Simulation summary

PBE0 run on O3-LiCrO2, magnetic ordering: ferromagnetic finished: net magnetic moment μ = 0.8 μ_B/atom
GW (G0W0 from r2SCAN) run on Y3NbO7 (space group Cmcm, no. 63) finished: theoretical E_gap = 4.7 eV
PBEsol+D3 run on Ga2SeS (space group R3m, no. 160) finished: lowest ω_opt(Γ) (< 0 if imaginary) = 64.99 cm⁻¹
r²SCAN run on SrPtS2O (space group Cmcm, no. 63) finished: formation enthalpy = -1.2 eV/atom
rVV10 run on La3Te4 (space group R-3m, no. 166) finished: near-Fermi-level density of states (DOS, window half-width ≈ 0.2 eV) = 0.396 states/eV per atom, G_Hill = 12.11 GPa, VRH-averaged elastic modulus E = 32.03 GPa, elastic stiffness coefficient c11 = 54.47 GPa, elastic stiffness coefficient c12 = 19.78 GPa, elastic stiffness coefficient c13 = 20.95 GPa
r²SCAN run on NbNi2Al (space group P4/mmm, no. 123), in the unit cell of NbPd2Al finished: average distance from each atom to its closest neighbor = 2.673 Å, average distance from the Ni site to its 12 nearest neighbors = 2.782 Å
rVV10 run on TaNiTe5 (space group Cmcm, no. 63) finished: bulk modulus K = 36 GPa
r2SCAN+rVV10 run on BaLaFeSnO6 (space group Pc, no. 7), in the unit cell of SrLaFeSnO6 finished: net magnetic moment μ = 0.5 μ_B/atom